Q: What does r²SCAN+rVV10 give for the reaction HfCp(NMe2)3 → C11H22HfN3* + H* (by C-H scission; HfCp(NMe2)3 = (cyclopentadienyl)tris(dimethylamido)hafnium) at a full inhibitor layer of iodoethane (bound by EtI → C2H4* + I* + ½ H2; 2.7 per nm²), less one molecule per cell, on bare W(110) surface (cell footprint 1.48 nm²) (remark: an unconfirmed saddle; the inhibitors move aside, over an unknown barrier; the reference layer relaxed to a lower form)?
A: The partial charge of the reacting W atom at the transition state from Bader analysis is 0.26 e, the partial charge of the reacting C atom at the transition state from Bader analysis is -0.43 e and the partial charge of the reacting H atom at the transition state from Bader analysis is -0.10 e.

Q: What does r²SCAN+rVV10 with PBEsol's Born charges and ε∞ give for SrHfO3 (perovskite, 8 f.u.) with Mg-for-Hf substitution (×1) and O vacancy (×1) (stress-free P1 cell, most stable ordering found, pseudocubic frame with a ≤ b ≤ c, single-domain state at 0 K, strain held fixed) (remark: this method missed its lab check)?
A: The average static dielectric constant is 24.9, the total (electronic + ionic) dielectric constant along a is 27.2, the static permittivity in the b direction is 24.1 and the total (ionic + electronic) dielectric constant in the c direction is 23.6.

Task: estimate the PBEsol ΔSCF on r²SCAN+rVV10 geometries result for a surface Ru atom (bonded to 9 Ru, and to Cl of the adsorbate; level with the adsorbate-free surface's top heavy atom; one of 3 alike) beside reacted AlCl3 (split into AlCl2 (on Ru) and Cl (on Ru)) on bare Ru(0001) (coverage 0.99 per nm²) (remark: its lab check passed, but had no case like this; other products may be lower).
Answer: ruthenium 3d5/2 electron binding energy below the Fermi level after calibration against a single experimental peak 279.77 eV and Ru 3d5/2 chemical shift referenced to the substrate's own Ru 3d5/2 line -0.22 eV

Q: What does transition-state theory on optB88-vdW//r²SCAN+rVV10 give for HfI4 adsorbed on amorphous MoO3 with 4.1 OH/nm² (model of the native oxide on Mo) (at a gas pressure of 10 Pa, in a 1.46 nm² simulation cell) (remark: not checked against measurements; includes a rearrangement of the surface; one patch of a glass that a learned potential made)?
A: The log10 θeq of the intact molecule at 250 °C, neglecting reactions is -0.7.

Task: estimate the DD-PBE0 result for one N atom replacing one O atom in a-In2O3 (on a threefold-coordinated O site with In neighbors at 2.09, 2.14 and 2.17 Å in the pristine host) (remark: a learned potential made the glass; not checked against measurements, and a related check on crystals missed; a single hole may be bound too weakly; one site in one model).
Answer: correlation energy U -0.21 eV

Task: estimate the DFT-HSE06 result for Ru on B's site in zinc-blende BP (space group F-43m).
Answer: photoluminescence linewidth at 300 K for recombination of a valence-band hole with the defect in charge state 0 0.34 eV

Q: What does RPBE-D3//r²SCAN+rVV10 give for Hf(NMe2)4 adsorbed on bare GaN(10-10) (non-dissociative adsorption, θ = 0.55 nm⁻²) (remark: not checked against measurements)?
A: The adsorption energy (negative if bound) is -4.16 eV.

Q: What does LAK + Landauer transport give for interstitial H at the (101) twin boundary of C54-TiSi2 (2.49 solute atoms per nm², with a the shortest axis and c the longest) (remark: the same calculation in r2SCAN missed its lab check on pure metals' clean boundaries; the solute hardly binds there; the solute's site lies off the boundary plane; may not be converged)?
A: The solute-induced increase in specific grain boundary resistance is 0.213 fΩ m², the RA product is 1.18 fΩ m², the R̄ is 43.3 % and the Landauer conductance per unit cross-sectional area is 0.3673 ×10¹⁵ S/m².

Task: estimate the transition-state theory with Eckart tunneling on PW6B95-D3(BJ)//ωB97X-D3(BJ) result for the gas-phase protolysis CoCp2 + HCl → CoCpCl + CpH (remark: the same calculation in ωB97M-V missed its lab check on rates; a lower saddle may exist; needs a change of spin, so may be far slower; a path in another spin may be far faster).
Answer: doublet-channel log_10[k∞(100 °C)/(cm³ molecule⁻¹ s⁻¹)] -27.8, doublet-channel log_10[k∞(200 °C)/(cm³ molecule⁻¹ s⁻¹)] -24.7, doublet-channel log_10[k∞(300 °C)/(cm³ molecule⁻¹ s⁻¹)] -22.7 and doublet-channel log_10[k∞(400 °C)/(cm³ molecule⁻¹ s⁻¹)] -21.2

Task: estimate the a collision-limit estimate on ωB97M-V//PBE0-D3(BJ) result for the gas-phase reaction Mo(CF3)F5 → MoF5 + CF3 (remark: not checked against measurements; at the collision or kT/h limit).
Answer: upper-limit estimate of log10(k∞ / s⁻¹) at T = 400 °C 13.1

Task: estimate the rev-vdW-DF2 result for C6H6 adsorbed on CO-precovered Rh(111) with 7.9 CO per nm² (1.01 nm² of surface per periodic cell).
Answer: net Bader charge of the adsorbate 0.23 e, adsorption-induced work function change -0.89 eV and highest harmonic vibrational frequency of the adsorbate 3141 cm-1

Task: estimate the LDA on r²SCAN+rVV10 geometries result for a free-standing (100) film of 3 cation layers cut from rutile (P42/mnm) SnO2 (bare) (remark: not checked against measurements).
Answer: surface energy γ (mean of both faces) 1.5 J/m2, excess energy over the rutile-type (P42/mnm) bulk crystal 969.9 meV per cation and unsigned vacuum potential jump ΔV_vac between opposite faces 0.00 eV

Q: What does r²SCAN + Landauer transport give for the W-decorated bcc Mo Σ11(113)[1-10] symmetric tilt GB (on Mo sites, solute coverage 1.01 atoms/nm²) (remark: this method missed its lab check on pure metals' clean boundaries; the solute hardly binds there; the solute's site lies off the boundary plane; may not be converged)?
A: The solute-induced increase in specific grain boundary resistance is 0.009 fΩ m², the RA product is 0.867 fΩ m², the R̄ is 51.4 % and the Landauer conductance per unit cross-sectional area is 0.5928 ×10¹⁵ S/m².

Q: What does ωB97X-D3(BJ) give for the reactant complex of the gas-phase ligand exchange WH2Cp2 + AlCl3 → WHCp2Cl + AlHCl2 (spin singlet)?
A: The entropy relative to the separated reactants at 298 K and 1 bar is -183.3 J/(mol K), the length of the extra tungsten-aluminum bond connecting the two reaction partners is 2.71 Å, the W-Al Mayer bond order (extra bond between the reactants) is 0.51 and the sum of Hirshfeld charges on the atoms of the first reactant is 0.53 e.

Q: What does ωB97X-D3(BJ) give for the pre-reaction complex of the gas-phase oxidative addition Rh(CH2CHCH2)(CO) + H2O → RhH(CH2CHCH2)(OH)(CO) (spin singlet)?
A: The O-H bond length (bond that breaks during the reaction) is 0.97 Å, the MBO of the O–H bond that breaks in the reaction is 0.97, the distance between the Rh and O atoms that become bonded in the reaction is 2.23 Å, the Rh-O Mayer bond order (bond formed by the reaction) is 0.22, the distance between the Rh and H atoms that become bonded in the reaction is 2.71 Å and the Rh-H Mayer bond order (bond formed by the reaction) is 0.00.

Q: What does ωB97M-V//r²SCAN+rVV10 give for NH3 adsorbed on bare Si0.5Ge0.5(100), with buckled dimers (p(2×2)) (coverage 0.82 per nm², intact) (remark: the same calculation in r2SCAN+rVV10 missed its lab check; one random arrangement of the alloy)?
A: The adsorption energy (negative if bound) is -1.66 eV.

Task: estimate the HSE06-D3(BJ)//r²SCAN+rVV10 result for the reaction N-H* + Si(nPr)Cl3 → N-Si(nPr)Cl2* + HCl (first ligand exchange) on β-Si3N4(0001) with 6.0 NH2 and 6.0 NH per nm² (1.50 nm² cell) (remark: r2SCAN+rVV10 missed its lab check on barriers; other bonds change too).
Answer: Ea,rev (from adsorbed products) 1.33 eV and effective energy barrier including the desorption step (largest climb from any state to any later state) 1.10 eV

Task: estimate the r²SCAN-D4//ωB97X-D3(BJ) result for the dissociative (e,2e) reaction of gas-phase H2O leading to neutral OH and the H⁺ ion (remark: not checked against measurements).
Answer: reaction threshold energy from thermochemistry at 0 K 18.47 eV

Task: estimate the r²SCAN+rVV10 result for one Ne atom in low-k organosilicate glass (SiCOH) with a 1:3 CH3:Si ratio (Si30C10O55H30 supercell) (most stable site in a single supercell, center 3.03 Å from the nearest unperturbed host atom, shortest guest–host distance d(Ne–O) = 3.04 Å, static) (remark: the glass is a bond-switching model).
Answer: Ne Bader charge -0.01 e, largest shift in position of a host atom 0.02 Å and deformation energy of the glass 0.00 eV

Q: What does LAK on r²SCAN geometries give for an O atom (bonded to 1 In, 1 Ga and 2 Zn; 3.09 Å from the defect) at an O vacancy (charge +2; the missing O was bonded to 2 In and 1 Zn; nearest metals Zn at 2.0 Å, In at 2.5 Å, In at 2.6 Å, Zn at 2.8 Å and Zn at 3.0 Å) in a-InGaZnO4 (cooling rate 270 K/ps) (remark: such values missed their lab check; a learned potential made the glass; includes a lasting rearrangement of the glass)?
A: The nuclear quadrupole coupling constant C_Q of ¹⁷O is 2.08 MHz.

Task: estimate the ωB97M-V//ωB97X-D3(BJ) result for removal of a neutral H2O fragment from InCl3(OH2)⁺ in vacuum to leave InCl3⁺ (remark: not checked against measurements).
Answer: energy change on dissociation at 0 K 1.50 eV

Q: What does DFT-PBEsol give for the band of the bend of NH bonded to three Al (the lower in wavenumber of 2 such; 2 modes per cell) at the reacting site before the step N-H* + SiMe3(NMe2) → N-SiMe3* + HNMe2 on AlN(10-10), with one NH2 on each top Al and one H on each top N (0.9 nm² cell) (remark: not checked against measurements; rough, from few k-points)?
A: The per-cell infrared absorption intensity summed over x and y in the surface plane is 720 km/mol.

Q: What does r²SCAN+rVV10 give for the etch step *TiF + *O + HF(g) + H2O(g) → *TiF-F + *O-H + H2O(g) (HF splitting its H-F bond over TiF and O, with H2O as the proton's relay) on fluorinated anatase TiO2(001), with 4.7 terminal F per nm² (simulation cell with a 1.28 nm² cross-section parallel to the surface) (remark: not checked against measurements)?
A: The reaction energy from the separated reactants to the separated products is -1.06 eV, the ΔE_rxn (separated reactants → adsorbed products, before desorption) is -1.82 eV and the desorption energy of the gaseous reaction product is 0.76 eV.

Task: estimate the optB88-vdW//rev-vdW-DF2 result for the reaction CH3C* → CH2C* + H* on Si-terminated ZrSi2(021) (axes c < a < b) (remark: the same calculation in rev-vdW-DF2 missed its lab check).
Answer: Ea from the adsorbed reactant 0.83 eV